First-principles data

1. Fe5ZnO8 in F-43m: PBE+U (remark: not the ground state) net magnetic moment μ 1.71 μB/atom [measured: Zn0.5Fe2.5O4 (alloy, spinel, Fd-3m): saturation moment per atom 0.829 μB]
2. VPtSi(110) surface in F-43m, no. 216, 4.1 Å thick layer: RPBE net magnetic moment μ 0.38 μB/atom
3. Mn2CoO3 in Immm, (001) surface, 4.5 Å film: PBE net magnetic moment μ 2.09 μB/atom
4. GdCl3 in P63/m, (0001) surface, 4.0 Å film: revPBE net magnetic moment μ 1.75 μB/atom
5. MgGdGa in P-62m, no. 189: PBEsol net magnetic moment μ 2.34 μB/atom
6. MnFeTe2 in P-4m2, sheet, 2 layers: rev-vdW-DF2 net magnetic moment μ 0.95 μB/atom
7. CoAg(11-20) surface in R-3m, no. 166, 5.4 Å thick layer: WC net magnetic moment μ 0.89 μB/atom
8. VMnP in P4/nmm, (100) surface, 8.7 Å film: WC (remark: doubtful) net magnetic moment μ 0.50 μB/atom
9. NiPt(11-20) surface in P-6m2, no. 187, 9.5 Å thick layer: PBE net magnetic moment μ 0.56 μB/atom
10. Ni2CdO4 in I41/a, no. 88: PBEsol+U net magnetic moment μ 0.29 μB/atom
11. Cu3Au-type PtNi3(111) surface, 6.2 Å thick layer: PBE net magnetic moment μ 0.64 μB/atom
12. Ir2Co3(001) surface in Immm, no. 71, 12.9 Å thick layer: PBE net magnetic moment μ 1.13 μB/atom
13. PtNi6(100) surface in C2/m, no. 12, 10.0 Å thick layer: PBE net magnetic moment μ 0.64 μB/atom
14. In, (001) film, about 7 Å thick, with Fe for the outermost In: PBE net magnetic moment μ 1.28 μB/atom
15. RuCo4 in C2/m, (001) surface, 10.5 Å film: PBEsol (remark: doubtful) net magnetic moment μ 1.18 μB/atom
16. L11 NiCu(11-20) surface, 5.0 Å thick layer: PBE net magnetic moment μ 0.23 μB/atom